First-principles data

[HSE06] AgHg2GaTe4 [I-42m], -2.4% biaxial strain in the (001) plane: calculated minimum direct band gap = 0.528 eV, strain energy = 5.758 meV/atom, average in-plane stress (tensile positive) = -1.166 GPa
[DD-RSH-CAM] BaS [P63/mmc]: calculated minimum direct band gap = 3.783 eV; vs experiment: BaS (NaCl structure, Fm-3m): smallest direct gap = 3.94 eV (2 K, at X)
[HSE06] CdZrSeO6 [P312], on the lattice of CdTiSeO6: calculated minimum direct band gap = 3.885 eV
[HSE06] tetragonal bismuth oxyselenide [I4/mmm, no. 139]: calculated minimum direct band gap = 2.179 eV
[HSE06] orthorhombic strontium magnesium titanium oxide (SrMg2Ti2O7) [Imm2, no. 44]: calculated minimum direct band gap = 4.566 eV
[HSE06] cubic CaHe2TiF6 [Fm-3m, no. 225]: calculated minimum direct band gap = 7.126 eV
[HSE06] hexagonal AgF2H [P63/mmc, no. 194], +1.5% shear strain between [1-100] and [0001]: calculated minimum direct band gap = 3.596 eV
[LDA] rhombohedral ordered AlP0.5Sb0.5 [R3m, no. 160], -1.2% biaxial strain in the (0001) plane: calculated minimum direct band gap = 0.527 eV
[HSE06] delafossite YCuO2 [R-3m], +2% biaxial strain in the (11-20) plane, other dimensions held: calculated minimum direct band gap = 4.074 eV, strain energy = 11.83 meV/atom, average in-plane stress (tensile positive) = 5.927 GPa
[r2SCAN+rVV10] monoclinic K2TeBr3Cl3 [Cm, no. 8]: calculated minimum direct band gap = 2.730 eV
[evGW0@r2SCAN] rhombohedral ordered Ga0.75Al0.25As0.75Sb0.25 [R3m, no. 160]: calculated minimum direct band gap = 1.107 eV
[B3PW91] Ba4SrTe5 [R-3m], +2.4% uniaxial strain along [0001]: calculated minimum direct band gap = 3.210 eV